First-principles data

We ran HSE06 on triclinic Zn6Se2Te3S (space group P1) (remark: doubtful: it includes the strain energy of another functional's geometry) and found that its mixing energy relative to Zn3SeTe2 and Zn3SeS2 in the Cc structure is 18.96 meV atom⁻¹.